Simulation summary

a slab model of the tetragonal HfO2 (112) surface (P42/nmc, free-standing, 8 cation layers) (3 O replaced with 3 NH per face per 36 Å² surface unit cell, indices based on a 3.6 × 3.6 × 5.2 Å unit cell) was studied in r2SCAN+rVV10 (remark: not checked against measurements), where its effective coordination number in cation layer 1 (counted from the surface, mean of both faces) equals 5.5, its effective coordination number in cation layer 2 (counted from the surface, mean of both faces) equals 6.2, its effective coordination number in cation layer 3 (counted from the surface, mean of both faces) equals 6.7 and its effective coordination number in cation layer 4 (counted from the surface, mean of both faces) equals 6.5. an isolated Ge⁰–I⁰ atom pair (lowest-energy state found, with respect to the isolated atoms) was studied in scalar-relativistic PBE0 (remark: not checked against measurements), where its interaction energy (0.3 Å apart) equals 10083.2 eV, its interaction energy (0.35 Å apart) equals 6820.8 eV, its interaction energy (0.4 Å apart) equals 4803.6 eV, its interaction energy (0.45 Å apart) equals 3379.0 eV, its interaction energy (0.5 Å apart) equals 2434.8 eV and its interaction energy (0.6 Å apart) equals 1368.3 eV. Within ωB97X-D3(BJ), gaseous Ru(EtCp)(CO)2⁺ (singlet, rearranged, cation of: dicarbonyl(ethylcyclopentadienyl)ruthenium) is found to have a zero-point energy of 4.350 eV. Ir on Sn's site in rutile SnO2 [P42/mnm] was studied in DD-RSH-CAM, where its distance from the Ir atom to its nearest neighbour, O (charge +3) equals 1.89 Å, its displacement of the Ir atom from the lattice site (charge +3) equals 0.01 Å, its distance from the Ir atom to its nearest neighbour, O (charge +2) equals 1.86 Å, its displacement of the Ir atom from the lattice site (charge +2) equals 0.11 Å, its distance from the Ir atom to its nearest neighbour, O (charge +1) equals 1.94 Å and its displacement of the Ir atom from the lattice site (charge +1) equals 0.01 Å. The reaction O-Ta(NMe2)4* + H → O-Ta(NMe2)3* + HNMe2 (ligand's removal by a hydrogen atom; following O-H* + Ta(NMe2)5 → O-Ta(NMe2)4* + HNMe2; the grafted Ta is bonded to one O of the surface) on α-cristobalite SiO2(101) surface with a single-silanol density of 4.9 nm⁻² (1.63 nm² simulation cell) was studied in rev-vdW-DF2//r2SCAN+rVV10 (remark: not checked against measurements; other bonds change too), where its reaction energy (from the separated reactants to the separated products) equals -1.02 eV, its reaction energy (from the separated reactants to the adsorbed products, before desorption) equals -1.78 eV and its desorption energy of the gaseous product equals 0.76 eV. An O atom (bonded to 4 In at 2.12 to 2.17 Å) in amorphous oxide with a metal composition of In:Ga:Zn = 2:1:2 (pristine structure from quench run 3) was studied in LAK on r2SCAN geometries (remark: such values missed their lab check; a learned potential made the glass), where its quadrupole coupling C_Q of ¹⁷O equals 1.05 MHz. An O atom (bonded to 2 Ga at 1.93 to 2.00 Å, 1 Zn at 1.97 Å and 1 In at 2.36 Å; 2.4 Å from the defect's centre; 4.7 Å into the amorphous InGa3Zn2O8 from the interface) at an O vacancy (charge 0; 4.1 Å into the amorphous InGa3Zn2O8 from the interface) in a stack of amorphous HfO2 film on amorphous InGa3Zn2O8 was studied in PBEsol ΔSCF on HSE06 geometries (remark: atoms' shifts narrowly missed their lab check; one small model of the interface; includes a wider rearrangement of the stack), where its core-level O 1s binding-energy shift (relative to the same atom without the defect) equals 0.14 eV, its initial-state part of the O 1s shift (relative to the same atom without the defect) equals 0.36 eV and its final-state (screening) part of the O 1s shift (relative to the same atom without the defect) equals -0.22 eV. Within ωB97X-D3(BJ), gaseous Ta(SiH2CH3)(CH3)2Cl2 is found to have a dipole moment of 1.54 D. Within ωB97M-V//ωB97X-D3(BJ), gaseous Zn(NH2)2 (name: diamidozinc) is found to have a change in the cation's energy on relaxing from the neutral's geometry of -0.46 eV. Within dielectric-dependent range-separated hybrid r2SCAN, Sb_Sn point defect in unsupported puckered 2D SnSe (remark: such values missed their lab check) is found to have a transition level above valence band (+1/-1) of 1.27 eV, a transition level below conduction band (+1/-1) of 0.92 eV and a transition level relative to the vacuum level (+1/-1) of -3.81 eV. a 4-atom Ta cluster on the hydroxylated α-Al2O3(0001) surface (bridging OH density 15.3 nm⁻²) (no chemical reaction with the support) was studied in r2SCAN+rVV10 (remark: this method missed its lab check; rests on an intact structure that is metastable against reacting with the surface; the flat form isn't level), where its energy of the heaped or upright form less the flat-lying form equals -0.60 eV. SiF2 on a Si(100)-(2×1) slab whose dimer atoms each carry one H (coverage 0.85 per nm², reacted: its Si on 2 Si, inserted into a surface bond, and in the surface 1 Si-Si bond opened) was studied in ωB97M-V//r2SCAN+rVV10 (remark: not checked against measurements; other products may be lower), where its reactive adsorption energy from the gas (negative if exothermic) equals -1.59 eV. An O atom (bonded to 1 Ga and 2 Zn; to 1 In, 1 Ga and 2 Zn without the defect; 2.96 Å from the defect) at an O vacancy holding one H (charge -1; as H on metal; the missing O was bonded to 1 Ga and 2 Zn; nearest metals Ga at 1.7 Å, Zn at 1.9 Å, Zn at 2.1 Å, Ga at 3.2 Å and Ga at 3.6 Å) in am-InGaZnO4 was studied in HSE06 on r2SCAN geometries (remark: such values missed their lab check; a learned potential made the glass; it may ionize in a larger cell; metals trap two of the electrons, and in HSE06 such forms are almost never as stable as charge +1), where its quadrupole coupling C_Q of ¹⁷O equals 4.00 MHz. Within DFT-LDA, Sc-doped layered hexagonal GaN (33.3% of cation sites, layers held flat) (film constrained in plane to the (0001) net of the wurtzite phase, equibiaxial strain +1%, alloy modeled by one Ga32Sc16N48 SQS) (remark: the same calculation in HSE06 missed its lab check) is found to have a calculated band gap (counting any defect levels) of 2.00 eV. Pca21-phase ZrO2 doped with 3.12% Al and 3.12% Sc (cation-site basis) and containing 1.56% compensating O vacancies (O-site basis) (stress-free, single Zr30AlScO63 special quasirandom structure, lowest-barrier path found without constraints for polarization reversal in 32 formula units) was studied in HSE06 on r2SCAN+rVV10 geometries (remark: not checked against measurements), where its switching barrier equals 27.8 meV per formula unit. Within ωB97M-V//ωB97X-D3(BJ), the gas-phase dissociative ionization e⁻ + NiCl2(OMe2) → NiCl2 + Me2O⁺ + 2 e⁻ (remark: not checked against measurements) is found to have a thermochemical threshold energy at 0 K of 10.64 eV.